First-principles data

Within DFT (r2SCAN), a neutral tellurium vacancy (V_Te) in monoclinic Sc₂GeTe₄ in C2/m (Te-rich) is found to have a ΔE_f of 2.73 eV.
Within DFT (r2SCAN), a neutral nitrogen vacancy (V_N) in triclinic Zr₁₅N₁₆ in P1̄ (N-rich) is found to have a ΔE_f of 3.61 eV.
Within hybrid DFT (HSE06), a neutral oxygen vacancy (V_O) in rhombohedral LaKO₂ in R3̄m (O-rich) is found to have a ΔE_f of 6.49 eV.
A neutral oxygen vacancy (V_O) in tetragonal Cu₂Sr₅O₈ in I4/mmm (O-rich) was studied in r2SCAN+rVV10, where its ΔE_f equals 2.75 eV.
A neutral oxygen vacancy (V_O) in ilmenite-type TiZnO₃ (O-rich) was studied in DFT (r2SCAN), where its ΔE_f equals 5.42 eV.
Within DFT (r2SCAN), a neutral O vacancy in ZnSc2O4 in Fd-3m (O-rich) is found to have a ΔE_f of 6.18 eV.
Within hybrid DFT (HSE06), a neutral oxygen vacancy (Vac_O) in orthorhombic VYO₃ in Pnma (O-rich) is found to have a ΔE_f of 6.02 eV.
A neutral lanthanum vacancy (V_La) in orthorhombic AuLa₂ in Pnma (La-rich) was studied in DFT (r2SCAN), where its ΔE_f equals 1.42 eV.
Within DFT (r2SCAN), a neutral oxygen vacancy (V_O) in monoclinic WHgO₄ in C2/c (O-rich) is found to have a ΔE_f of 3.21 eV.
A neutral nitrogen vacancy (V_N) in rocksalt ThN (N-rich) was studied in DFT-PBEsol, where its ΔE_f equals 3.99 eV.
Within DFT (r2SCAN), a neutral Cu vacancy in KCu2S3 in P21/c (Cu-rich) is found to have a ΔE_f of 0.65 eV.
A neutral Se vacancy in delta-GaSe in P63mc (Se-rich) was studied in r2SCAN+D4, where its ΔE_f equals 3.18 eV.
Within r2SCAN+rVV10, a neutral germanium vacancy (V_Ge) in orthorhombic GeSe₂ in Fdd2 (Ge-rich) is found to have a ΔE_f of 1.64 eV.
Within r2SCAN+rVV10, a neutral germanium vacancy (V_Ge) in tetragonal In₂GeTe in I4̄2d (Ge-rich) is found to have a ΔE_f of 1.74 eV.
A neutral N vacancy in ErTa2N4 in Pnma (N-rich) was studied in DFT (r2SCAN), where its ΔE_f equals 3.04 eV.
A neutral selenium vacancy (V_Se) in orthorhombic Pt₃Cs₂Se₄ in Fmmm (Se-rich) was studied in DFT (r2SCAN), where its ΔE_f equals 2.64 eV.